Simulation summary

- an isolated pair of neutral Sr and Zr atoms, lowest electronic state found, relative to the separate atoms: scalar-relativistic r²SCAN (remark: not checked against measurements) energy relative to the separated atoms at R = 0.3 Å 9486.4 eV, energy relative to the separated atoms at R = 0.35 Å 6328.9 eV, energy relative to the separated atoms at R = 0.4 Å 4443.9 eV, energy relative to the separated atoms at R = 0.45 Å 3242.9 eV, energy relative to the separated atoms at R = 0.5 Å 2320.8 eV, energy relative to the separated atoms at R = 0.6 Å 1263.1 eV
- an isolated pair of neutral Si and I atoms, lowest electronic state found, relative to the separate atoms: scalar-relativistic r²SCAN (remark: not checked against measurements) energy relative to the separated atoms at R = 2 Å -1.277 eV, energy relative to the separated atoms at R = 2.2 Å -2.889 eV
- an isolated pair of neutral Mg and Ag atoms, lowest electronic state found, relative to the separate atoms: scalar-relativistic MP2 (remark: not checked against measurements) energy relative to the separated atoms at R = 1.1 Å 62.47 eV, energy relative to the separated atoms at R = 1.2 Å 39.60 eV, energy relative to the separated atoms at R = 1.3 Å 25.33 eV, energy relative to the separated atoms at R = 1.4 Å 16.32 eV, energy relative to the separated atoms at R = 1.5 Å 10.51 eV, energy relative to the separated atoms at R = 1.6 Å 6.683 eV
- Cr + In system (two neutral atoms in free space), lowest-lying state found, measured from the free-atom dissociation limit: scalar-relativistic MP2 (remark: not checked against measurements; less sure, as one determinant describes the pair poorly) energy relative to the separated atoms at R = 1.2 Å 68.03 eV, energy relative to the separated atoms at R = 1.3 Å 45.67 eV
- an isolated pair of neutral Cr and Ru atoms, lowest electronic state found, relative to the separate atoms: scalar-relativistic MP2 (remark: not checked against measurements; less sure, as one determinant describes the pair poorly; far from CCSD(T), as second order isn't enough) energy relative to the separated atoms at R = 1.3 Å 12.64 eV, energy relative to the separated atoms at R = 1.4 Å 4.159 eV, energy relative to the separated atoms at R = 1.5 Å -1.257 eV, energy relative to the separated atoms at R = 1.6 Å -4.147 eV, energy relative to the separated atoms at R = 1.8 Å -6.237 eV
- Zn + Cd system (two neutral atoms in free space), lowest-lying state found, measured from the free-atom dissociation limit: scalar-relativistic r²SCAN (remark: not checked against measurements) energy relative to the separated atoms at R = 1.4 Å 28.28 eV, energy relative to the separated atoms at R = 1.5 Å 18.65 eV, energy relative to the separated atoms at R = 1.6 Å 12.34 eV, energy relative to the separated atoms at R = 1.8 Å 5.474 eV, energy relative to the separated atoms at R = 2 Å 2.430 eV, energy relative to the separated atoms at R = 2.2 Å 1.042 eV
- Mn + Cu system (two neutral atoms in free space), lowest-lying state found, measured from the free-atom dissociation limit: scalar-relativistic ωB97M-V (remark: not checked against measurements) energy relative to the separated atoms at R = 0.25 Å 7803.6 eV, energy relative to the separated atoms at R = 0.3 Å 5043.1 eV, energy relative to the separated atoms at R = 0.35 Å 3442.2 eV, energy relative to the separated atoms at R = 0.4 Å 2433.1 eV, energy relative to the separated atoms at R = 0.45 Å 1674.0 eV, energy relative to the separated atoms at R = 0.5 Å 1170.0 eV
- Ar + Fe system (two neutral atoms in free space), lowest-lying state found, measured from the free-atom dissociation limit: scalar-relativistic CCSD(T) (remark: not checked against measurements) energy relative to the separated atoms at R = 0.2 Å 8924.1 eV, energy relative to the separated atoms at R = 0.25 Å 5584.8 eV, energy relative to the separated atoms at R = 0.3 Å 3649.5 eV, energy relative to the separated atoms at R = 0.35 Å 2454.7 eV, energy relative to the separated atoms at R = 0.4 Å 1703.3 eV, energy relative to the separated atoms at R = 0.45 Å 1224.5 eV
- an isolated pair of neutral Na and Kr atoms, lowest electronic state found, relative to the separate atoms: scalar-relativistic MP2 (remark: not checked against measurements) energy relative to the separated atoms at R = 3 Å 0.148 eV, energy relative to the separated atoms at R = 3.25 Å 0.091 eV, energy relative to the separated atoms at R = 3.5 Å 0.055 eV
- Mn + La system (two neutral atoms in free space), lowest-lying state found, measured from the free-atom dissociation limit: scalar-relativistic LDA (remark: not checked against measurements) energy relative to the separated atoms at R = 0.3 Å 8642.8 eV, energy relative to the separated atoms at R = 0.35 Å 5815.0 eV, energy relative to the separated atoms at R = 0.4 Å 4070.4 eV, energy relative to the separated atoms at R = 0.45 Å 2892.5 eV, energy relative to the separated atoms at R = 0.5 Å 2058.9 eV, energy relative to the separated atoms at R = 0.6 Å 1103.7 eV
- Ti + Hf system (two neutral atoms in free space), lowest-lying state found, measured from the free-atom dissociation limit: scalar-relativistic r²SCAN (remark: not checked against measurements) energy relative to the separated atoms at R = 0.3 Å 8902.0 eV, energy relative to the separated atoms at R = 0.35 Å 5925.5 eV, energy relative to the separated atoms at R = 0.4 Å 4040.1 eV, energy relative to the separated atoms at R = 0.45 Å 2807.0 eV, energy relative to the separated atoms at R = 0.5 Å 2000.1 eV, energy relative to the separated atoms at R = 0.6 Å 1086.2 eV
- C + Ti system (two neutral atoms in free space), lowest-lying state found, measured from the free-atom dissociation limit: scalar-relativistic r²SCAN (remark: not checked against measurements) energy relative to the separated atoms at R = 0.1 Å 9692.8 eV, energy relative to the separated atoms at R = 0.125 Å 6803.9 eV, energy relative to the separated atoms at R = 0.15 Å 5015.4 eV, energy relative to the separated atoms at R = 0.2 Å 2952.7 eV, energy relative to the separated atoms at R = 0.25 Å 1850.2 eV, energy relative to the separated atoms at R = 0.3 Å 1219.6 eV
- C + In system (two neutral atoms in free space), lowest-lying state found, measured from the free-atom dissociation limit: scalar-relativistic LDA (remark: not checked against measurements) energy relative to the separated atoms at R = 0.15 Å 9669.2 eV, energy relative to the separated atoms at R = 0.2 Å 5668.6 eV, energy relative to the separated atoms at R = 0.25 Å 3546.5 eV, energy relative to the separated atoms at R = 0.3 Å 2321.7 eV, energy relative to the separated atoms at R = 0.35 Å 1590.8 eV, energy relative to the separated atoms at R = 0.4 Å 1137.0 eV
- H + Ir system (two neutral atoms in free space), lowest-lying state found, measured from the free-atom dissociation limit: scalar-relativistic PBE0 (remark: not checked against measurements; lacks spin-orbit coupling, which matters here) energy relative to the separated atoms at R = 0.45 Å 180.0 eV, energy relative to the separated atoms at R = 0.5 Å 131.2 eV, energy relative to the separated atoms at R = 0.6 Å 71.38 eV, energy relative to the separated atoms at R = 0.7 Å 39.49 eV, energy relative to the separated atoms at R = 0.8 Å 21.61 eV, energy relative to the separated atoms at R = 0.9 Å 11.18 eV
- an isolated pair of neutral Na and Fe atoms, lowest electronic state found, relative to the separate atoms: scalar-relativistic CCSD(T) (remark: not checked against measurements) energy relative to the separated atoms at R = 0.45 Å 786.1 eV, energy relative to the separated atoms at R = 0.5 Å 569.9 eV, energy relative to the separated atoms at R = 0.6 Å 323.8 eV, energy relative to the separated atoms at R = 0.7 Å 199.8 eV, energy relative to the separated atoms at R = 0.8 Å 128.7 eV, energy relative to the separated atoms at R = 0.9 Å 82.61 eV
- an isolated pair of neutral Mn and Xe atoms, lowest electronic state found, relative to the separate atoms: scalar-relativistic LDA (remark: not checked against measurements) energy relative to the separated atoms at R = 0.7 Å 650.0 eV, energy relative to the separated atoms at R = 0.8 Å 405.0 eV, energy relative to the separated atoms at R = 0.9 Å 259.8 eV, energy relative to the separated atoms at R = 1 Å 166.3 eV, energy relative to the separated atoms at R = 1.1 Å 107.4 eV, energy relative to the separated atoms at R = 1.2 Å 71.92 eV
- an isolated pair of neutral K and Fe atoms, lowest electronic state found, relative to the separate atoms: scalar-relativistic CCSD(T) (remark: not checked against measurements) energy relative to the separated atoms at R = 1.1 Å 44.21 eV, energy relative to the separated atoms at R = 1.2 Å 29.03 eV, energy relative to the separated atoms at R = 1.3 Å 19.15 eV, energy relative to the separated atoms at R = 1.4 Å 12.95 eV, energy relative to the separated atoms at R = 1.5 Å 8.944 eV, energy relative to the separated atoms at R = 1.6 Å 6.257 eV
- Si + Rh system (two neutral atoms in free space), lowest-lying state found, measured from the free-atom dissociation limit: scalar-relativistic PBE0 (remark: not checked against measurements) energy relative to the separated atoms at R = 0.5 Å 1177.0 eV, energy relative to the separated atoms at R = 0.6 Å 671.6 eV, energy relative to the separated atoms at R = 0.7 Å 406.7 eV, energy relative to the separated atoms at R = 0.8 Å 253.6 eV, energy relative to the separated atoms at R = 0.9 Å 158.1 eV, energy relative to the separated atoms at R = 1 Å 96.35 eV
- Si + Cd system (two neutral atoms in free space), lowest-lying state found, measured from the free-atom dissociation limit: scalar-relativistic Hartree-Fock (remark: not checked against measurements) energy relative to the separated atoms at R = 1.1 Å 69.85 eV, energy relative to the separated atoms at R = 1.2 Å 45.90 eV, energy relative to the separated atoms at R = 1.3 Å 30.94 eV, energy relative to the separated atoms at R = 1.4 Å 21.24 eV, energy relative to the separated atoms at R = 1.5 Å 14.72 eV, energy relative to the separated atoms at R = 1.6 Å 10.21 eV
- O + V system (two neutral atoms in free space), lowest-lying state found, measured from the free-atom dissociation limit: scalar-relativistic Hartree-Fock (remark: not checked against measurements) energy relative to the separated atoms at R = 0.4 Å 806.6 eV, energy relative to the separated atoms at R = 0.45 Å 591.5 eV, energy relative to the separated atoms at R = 0.5 Å 431.5 eV, energy relative to the separated atoms at R = 0.6 Å 227.8 eV, energy relative to the separated atoms at R = 0.7 Å 121.5 eV, energy relative to the separated atoms at R = 0.8 Å 66.92 eV
- an isolated pair of neutral I and Lu atoms, lowest electronic state found, relative to the separate atoms: scalar-relativistic Hartree-Fock (remark: not checked against measurements) energy relative to the separated atoms at R = 1.5 Å 45.07 eV, energy relative to the separated atoms at R = 1.6 Å 31.47 eV, energy relative to the separated atoms at R = 1.8 Å 13.99 eV, energy relative to the separated atoms at R = 2 Å 4.865 eV, energy relative to the separated atoms at R = 2.2 Å 0.132 eV, energy relative to the separated atoms at R = 2.4 Å -2.216 eV
- an isolated pair of neutral H and Ag atoms, lowest electronic state found, relative to the separate atoms: scalar-relativistic MP2 (remark: not checked against measurements) energy relative to the separated atoms at R = 0.05 Å 8839.0 eV, energy relative to the separated atoms at R = 0.07 Å 5520.9 eV, energy relative to the separated atoms at R = 0.1 Å 3212.8 eV, energy relative to the separated atoms at R = 0.125 Å 2218.8 eV, energy relative to the separated atoms at R = 0.15 Å 1609.7 eV, energy relative to the separated atoms at R = 0.2 Å 947.3 eV
- Be + Mo system (two neutral atoms in free space), lowest-lying state found, measured from the free-atom dissociation limit: scalar-relativistic ωB97M-V (remark: not checked against measurements) energy relative to the separated atoms at R = 1.4 Å 6.018 eV, energy relative to the separated atoms at R = 1.5 Å 4.099 eV, energy relative to the separated atoms at R = 1.6 Å 2.812 eV, energy relative to the separated atoms at R = 1.8 Å 1.062 eV, energy relative to the separated atoms at R = 2 Å 0.151 eV, energy relative to the separated atoms at R = 2.2 Å -0.413 eV
- an isolated pair of neutral C and Ag atoms, lowest electronic state found, relative to the separate atoms: scalar-relativistic Hartree-Fock (remark: not checked against measurements) energy relative to the separated atoms at R = 1.6 Å 1.942 eV, energy relative to the separated atoms at R = 1.8 Å -0.023 eV
- H + B system (two neutral atoms in free space), lowest-lying state found, measured from the free-atom dissociation limit: scalar-relativistic CCSD(T) (remark: not checked against measurements) energy relative to the separated atoms at R = 0.6 Å 11.05 eV, energy relative to the separated atoms at R = 0.7 Å 4.391 eV, energy relative to the separated atoms at R = 0.8 Å 0.536 eV, energy relative to the separated atoms at R = 0.9 Å -1.658 eV, energy relative to the separated atoms at R = 1 Å -2.849 eV
- Ti + Zn system (two neutral atoms in free space), lowest-lying state found, measured from the free-atom dissociation limit: scalar-relativistic r²SCAN (remark: not checked against measurements) energy relative to the separated atoms at R = 0.5 Å 1149.9 eV, energy relative to the separated atoms at R = 0.6 Å 604.0 eV, energy relative to the separated atoms at R = 0.7 Å 344.9 eV, energy relative to the separated atoms at R = 0.8 Å 210.5 eV
- an isolated pair of neutral Rb and Xe atoms, lowest electronic state found, relative to the separate atoms: scalar-relativistic CCSD(T) (remark: not checked against measurements) energy relative to the separated atoms at R = 4 Å 0.037 eV
- Ni + Tl system (two neutral atoms in free space), lowest-lying state found, measured from the free-atom dissociation limit: scalar-relativistic PBE0 (remark: not checked against measurements) energy relative to the separated atoms at R = 0.35 Å 7987.3 eV, energy relative to the separated atoms at R = 0.4 Å 5453.4 eV, energy relative to the separated atoms at R = 0.45 Å 3852.9 eV, energy relative to the separated atoms at R = 0.5 Å 2778.0 eV, energy relative to the separated atoms at R = 0.6 Å 1470.6 eV, energy relative to the separated atoms at R = 0.7 Å 814.3 eV
- Fe + Te system (two neutral atoms in free space), lowest-lying state found, measured from the free-atom dissociation limit: scalar-relativistic CCSD(T) (remark: not checked against measurements) energy relative to the separated atoms at R = 1.5 Å 17.33 eV, energy relative to the separated atoms at R = 1.6 Å 10.14 eV, energy relative to the separated atoms at R = 1.8 Å 2.324 eV, energy relative to the separated atoms at R = 2 Å -0.853 eV, energy relative to the separated atoms at R = 2.2 Å -1.854 eV
- Ga + Ir system (two neutral atoms in free space), lowest-lying state found, measured from the free-atom dissociation limit: scalar-relativistic Hartree-Fock (remark: not checked against measurements) energy relative to the separated atoms at R = 0.35 Å 8264.7 eV, energy relative to the separated atoms at R = 0.4 Å 5624.0 eV, energy relative to the separated atoms at R = 0.45 Å 3960.9 eV, energy relative to the separated atoms at R = 0.5 Å 2847.8 eV, energy relative to the separated atoms at R = 0.6 Å 1491.3 eV, energy relative to the separated atoms at R = 0.7 Å 816.6 eV
- an isolated pair of neutral Ti and Ir atoms, lowest electronic state found, relative to the separate atoms: scalar-relativistic ωB97M-V (remark: not checked against measurements) energy relative to the separated atoms at R = 0.7 Å 679.6 eV, energy relative to the separated atoms at R = 0.8 Å 386.5 eV, energy relative to the separated atoms at R = 0.9 Å 224.8 eV
- Be + Ne system (two neutral atoms in free space), lowest-lying state found, measured from the free-atom dissociation limit: scalar-relativistic ωB97M-V (remark: not checked against measurements) energy relative to the separated atoms at R = 1.2 Å 3.848 eV, energy relative to the separated atoms at R = 1.3 Å 2.728 eV, energy relative to the separated atoms at R = 1.4 Å 2.055 eV, energy relative to the separated atoms at R = 1.5 Å 1.621 eV, energy relative to the separated atoms at R = 1.6 Å 1.312 eV, energy relative to the separated atoms at R = 1.8 Å 0.875 eV